DFT results

With r²SCAN+rVV10 with HSE06 band edges, we obtain for BiInSe3 [#160] a p-type pinning level above the valence band edge of 0.00 eV and an n-type doping limit (E_CBM − E_F) of 0.13 eV. With r²SCAN with HSE06 band edges, we obtain for KHfS2F [P21/m] a p-type pinning level above the valence band edge of 0.54 eV and an n-type doping limit (E_CBM − E_F) of -0.55 eV.